Computed values

HSE06 predicts that NdCo₂B₂ in I4/mmm has a N(E) within ~0.2 eV of EF of 0.610 states/eV per atom, a spin polarization P close to the Fermi level of 54.45 % and a max. atomic spin moment ms of 3.197 Bohr magnetons.